LAK on r²SCAN geometries run on non-crystalline In–Ga–Zn oxide with [In]:[Ga]:[Zn] = 3:2:1, In atom (neighbours O at 2.14, 2.15, 2.17, 2.21 and 2.21 Å; H at 1.87 Å; nearest metal Ga at 3.08 Å; 1.87 Å from the defect) at an O vacancy holding one H (charge +1; as H on metal; the missing O was bonded to 2 In and 1 Ga; nearest metals In at 1.9 Å, In at 2.1 Å, Ga at 2.7 Å, Ga at 3.1 Å and Ga at 3.4 Å) (remark: such values missed their lab check, which had only other elements; a learned potential made the glass; the sign means little, as η is near 1) finished: quadrupole coupling C_Q of ¹¹⁵In = 120 MHz, field-gradient asymmetry η = 0.91
PBEsol ΔSCF on HSE06 geometries run on Al2O3 on the As-terminated In0.5Ga0.5As(001) surface, added O atom (bonded to 1 H at 0.96 Å and 2 Al at 1.84 to 2.05 Å; 0.7 Å into the amorphous Al2O3 from the interface) at an As dangling bond (backed by one Al, one Ga and one In) with added OH (charge -1; spin moment 1 μB; 0.1 Å into the In0.5Ga0.5As from the interface) in a stack (remark: atoms' shifts narrowly missed their lab check; one small model of the interface; the alloy is an ordered stand-in; the mean of any spin-split line; the passivant doesn't stay bonded at the defect; the defect has rebonded away from its first site) finished: core-level O 1s binding-energy shift (relative to the mean line inside the amorphous Al2O3 without the defect) = -0.40 eV
r²SCAN on HSE06 geometries run on monoclinic zirconium oxide, zirconium-site silver (Ag_Zr), charge 0, spin 1/2, about C1 symmetry, nucleus: O with 1 Ag at 1.98 Å and 2 Zr at 2.10 to 2.15 Å, 2.77 Å from the atom with the most spin (remark: a lower, rearranged state exists) finished: quadrupole coupling eQVzz/h of ¹⁷O = -6.78 MHz, net spin on the atom (in its Voronoi cell) = 0.025 electrons
ωB97X-D3(BJ) run on transition state of the gas-phase ligand exchange Cu(dmap)2 + Zn(C2H5)2 → Cu(C2H5)(dmap) + Zn(C2H5)(dmap), doublet path; dmap: 1-dimethylamino-2-propoxide finished: magnitude of the imaginary frequency = 72 cm-1, total Hirshfeld charge on the first reactant's atoms = 0.11 e, net spin population on the first reactant's atoms = 0.89
r²SCAN+rVV10 run on Li and Al co-doped wurtzite ZnO (8.33% and 8.33% of cation sites, respectively), zero external stress, single Zn40Li4Al4O48 SQS cell, lowest-lying free (unconstrained) switching path found, 48-f.u. cell (remark: not checked against measurements) finished: switching barrier = 48.3 meV per formula unit
ωB97M-V/SMD//B3LYP-D4 run on the intermediate in the aqueous cleavage of the Si-O bond of Si(OSiH3)2(O⁻)-OSiH3 (a cluster model of SiO2 in an alkali) by H3PO4, 3 further explicit waters, etchant at 1 mol/L, associative path; at this point: adduct finished: Si-O Wiberg bond order (bond to the leaving group) = 0.64, intrinsic atomic orbital charge on the central Si = 1.86 e, intrinsic atomic orbital charge on the leaving O = -1.00 e
r²SCAN ΔSCF on r²SCAN+rVV10 geometries run on (101) face of alpha-cristobalite SiO2 carrying 4.9 hydroxyls per square nanometre as single silanols, C atom (in C4H10AlO3; bonded to 2 H, O and C) of the adsorbed product of the step O-AlEt2* + O3 → O-AlEt(CH2CH2-OOOH)* (earlier: AlEt3 monomer binds at O-H and loses Et as C2H6), coverage = 0.61/nm2 (remark: not checked against measurements; the product may have lower forms) finished: core-level C 1s binding-energy shift (relative to C bonded to 3 H and C in gaseous AlEt3) = 1.23 eV, initial-state part of the C 1s shift (relative to C bonded to 3 H and C in gaseous AlEt3) = 2.09 eV, final-state (screening) part of the C 1s shift (relative to C bonded to 3 H and C in gaseous AlEt3) = -0.86 eV
r²SCAN ΔSCF on r²SCAN+rVV10 geometries run on clean monoclinic HfO2(-111) surface, Si atom (in C3H9OSi; bonded to O and 3 C) of reacted SiMe3(OH) (split into C3H9OSi (on Hf) and H (on O)), coverage = 0.76/nm2 (remark: not checked against measurements; other products may be lower) finished: core-level Si 2p3/2 binding-energy shift (relative to Si bonded to O and 3 C in gaseous SiMe3(OH)) = -1.05 eV, initial-state part of the Si 2p3/2 shift (relative to Si bonded to O and 3 C in gaseous SiMe3(OH)) = 0.16 eV, final-state (screening) part of the Si 2p3/2 shift (relative to Si bonded to O and 3 C in gaseous SiMe3(OH)) = -1.21 eV
r²SCAN run on diamond (carbon), aluminum–boron defect pair (Al_C–B_C), charge +1, nearly C3v symmetry, local vibrational mode: the 2nd highest of 2 finished: share of the mode's kinetic energy (on the defect's B) = 0.28, share of the mode's kinetic energy (on a C 1.52 Å from the defect's B, the higher in share of 2 such) = 0.24, share of the mode's kinetic energy (on a C 1.52 Å from the defect's B, the lower in share of 2 such) = 0.17, angle of the motion from a ⟨110⟩ direction (for the defect's B) = 12 degrees
HISS run on AlN (aluminium nitride), aluminum-site technetium (Tc_Al), total magnetization (μB): 4 for q = 0, 5 for q = -1, metastable minimum for q = 0 finished: mass-weighted displacement ΔQ between the charge states (0/-1) = 1.98 amu^½ Å, largest displacement of an atom between the charge states (0/-1) = 0.27 Å
RPBE run on regular Si-Si bond site in the near-interface region of SiO2 on (001)-oriented Si0.75Ge0.25 pseudomorphically strained to Si, 1.6 Å into the Si0.75Ge0.25 from interface 1, total charge 0, reaction: Si-Si + H2S → Si-SH + H-Si (remark: one path at one site in one model; an end point may not be fully relaxed; the reactants have a lower arrangement; not checked against measurements) finished: energy of the initial state relative to the neutral site alone and H2S in the gas = 1.67 eV
transition-state theory on rev-vdW-DF2 on r²SCAN+rVV10 geometries run on one Cl atom + pristine 1L-MoS2 (1H phase, no substrate) (remark: not checked against measurements; bonds of the sheet break open; new bonds form within the sheet; the atom probably desorbs more easily than it passes; rough, by a factor of ten or more; no tunnelling) finished: log10 of the rate of crossing the barrier through the sheet in s⁻¹ (from where it lands, 25 °C) = -117.0, log10 of the rate of crossing the barrier through the sheet in s⁻¹ (from where it lands, 400 °C) = -45.6
HSE06 (relaxed in HSE06) run on interstitial H in amorphous Ga-Sn-Zn oxide (Ga:Sn:Zn = 1:2:4), mean over sites, Fermi level at the conduction band minimum, against ½H2 (remark: a learned potential made the glass; not checked against measurements) finished: formation energy (charge +1) = -0.72 eV, formation energy (charge -1) = -0.08 eV, formation energy (charge -1, counting only the hydride at -1) = 0.97 eV
HSE run on zinc blende ZnS (F-43m), zinc-site gold (Au_Zn) finished: zero phonon line (electron capture at charge 0) = 2.31 eV, relaxation energy (electron capture at charge 0) = 0.28 eV, mean phonon energy (electron capture at charge 0) = 32 meV, classical barrier to nonradiative capture (electron capture at charge 0) = 3.63 eV, emission peak if radiative (electron capture at charge 0) = 2.03 eV, emission width at 300 K (electron capture at charge 0) = 0.30 eV
r²SCAN run on amorphous In-Ga oxide (In:Ga = 1:5), O atom (bonded to 1 In and 2 Ga; 2.55 Å from the defect) at an O vacancy (charge +2; the missing O was bonded to 3 Ga; nearest metals Ga at 1.9 Å, Ga at 2.2 Å, Ga at 2.8 Å, Ga at 3.0 Å and Ga at 3.3 Å) (remark: not checked against measurements; a learned potential made the glass; includes a lasting rearrangement of the glass; without the cell's charged background, about 0.2 eV higher per unit of positive charge; with the core hole its sign may differ) finished: initial-state O 1s binding-energy shift (relative to its element's mean in the defect-free film) = -0.76 eV, initial-state O 1s binding-energy shift (relative to the same atom without the defect) = -0.34 eV
ωB97M-V/SMD//B3LYP-D4 run on aqueous cleavage of the Sn-O bond of Sn(OH)3-OGa(OH)2(H2O) (a cluster model of an oxide of In, Ga, Zn or Sn, such as IGZO or ITO) by HF with H3O⁺, via initial addition of the incoming ligand to the metal, 1 M etchant as a preformed complex, 3 added explicit waters (remark: this method missed its lab check; includes the metal's uptake of water; the metal may hold too few waters; forms with a further bridge, which can be much lower, were left out) finished: electronic energy of the reactant complex relative to the separated reactants = -195.5 kJ/mol, electronic energy of the second transition state relative to the separated reactants (2 H transfers) = -166.7 kJ/mol, electronic energy of the second intermediate relative to the separated reactants (with the bond whole and a new group other than water on the metal) = -171.9 kJ/mol, electronic energy of the third transition state relative to the separated reactants (Sn-O breaks) = -164.3 kJ/mol